Formula	Space group	Method	G [GPa]	Young modulus [GPa]
NaPtHg	F-43m, #216	r2SCAN	17	46